First-principles data

Crystal; Space group; Functional; Static k value
YTiRuO6; No. 31; r²SCAN, with PBEsol+U's ε∞; 50.6
ZnSiO3; No. 4; r2SCAN; 5.5
LiBiI4; No. 10; r²SCAN+D4; 14.6
NaLiBeF4; No. 62; r2SCAN; 5.7
Rb2HfO3; No. 4; r²SCAN0; 7.0
HfO(SeO3); Pnma; r²SCAN+D4; 11.4
CsTl4InAl4Ge5O20; No. 81; HSE06; 11.9
NaInSe2; R-3m; r²SCAN+rVV10; 15.3
Cs4Mg3Br4Cl6; No. 64; r2SCAN; 7.0
Ac2CuSbSe5; Pnma; r²SCAN+rVV10; 30.2
SrSc4Si5O17; No. 11; r²SCAN0; 9.2
Li2BiInS4; P2/c; r2SCAN; 72.5
GeSi2O6; No. 15; r2SCAN; 5.0
NdSbSe; No. 62; r²SCAN+rVV10; 23.3
HfNb2O7; No. 15; HSE06; 33.9
LaAlN2; No. 152; r2SCAN; 20.1
Li6Mg3CrGe2O12; No. 6; r²SCAN+U, with HSE06's ε∞; 6.3
beta-SrCN2; R-3m; r²SCANh; 7.2
Zn2Ge2AsP3; C2; r²SCANh; 11.9
TaBO4; I41/amd; r²SCANh; 13.8
Pb2HfTiO6; No. 160; HSE06; 161.9
Ca2Hf3O8; No. 12; r²SCAN0; 13.1
Ca2AlTaN4; No. 82; HSE06; 12.5
Cs2Zn2(SO4)3; No. 198; HSE06; 9.1
MgTiWO6; R3; r2SCAN; 29.6
Mg4Nb2WO12; No. 148; r2SCAN; 35.6
CaBiFeTiO6; R3; r²SCAN+U, with HSE06's ε∞; 55.1
Zr7TiNb8O24N8; P1; HSE06; 25.4
Ge4Si5O18; No. 5; r2SCAN; 5.1
Cs2Tl8Al10HfGe9O40; No. 81; HSE06; 12.7
IrTa3O9; No. 173; r²SCANh; 37.0
Zn5Si3P6Te2; I-43m; r²SCANh; 10.9